Calculated properties

| crystal | case | method | remark | Mo 3d5/2 core-level binding energy relative to E_F (calibrated against one experimental peak) [eV] | ΔBE(Mo 3d5/2) vs. the substrate peak [eV] |
|---|---|---|---|---|---|
| bare Mo(110) | surface Mo atom (bonded to 10 Mo, and to O of the adsorbate; level with the adsorbate-free surface's top heavy atom; one of 2 alike) beside reacted N2O (split into N2 (on Mo) and O (on Mo)), coverage 0.89 per nm² | PBEsol ΔSCF on r²SCAN+rVV10 geometries | other products may be lower | 227.81 | -0.09 |